Computed values

bixbyite In2O3, Ru atom occupying an In lattice site (Ru_In), S6-symmetric In site, charge +2, 3 unpaired electrons, free-carrier scattering excluded, 1×10²⁰ defects cm⁻³; r2SCAN + T-matrix and Boltzmann transport (remark: this method missed its lab check on dopants that give free carriers; the defect's scattering is probably a little low; leaves out scattering by the defect's spin or reorientation; the change in the bonds probably reaches beyond the atoms calculated); lattice thermal conductivity at 200 K 20.5 W/(m K); lattice thermal conductivity at 400 K 9.12 W/(m K); lattice thermal conductivity at 600 K 6.12 W/(m K)